Simulation summary

| crystal | case | functional | remark | adsorption energy (negative if bound) [eV] |
|---|---|---|---|---|
| trimethyl(pyrrolidino)silane adsorbed on amorphous SiO2 with 4.1 Si-CH3 per nm² | coverage 0.69 per nm², intact | ωB97M-V//r2SCAN+rVV10 | not checked against measurements; one small patch, and a learned potential made the glass | -0.76 |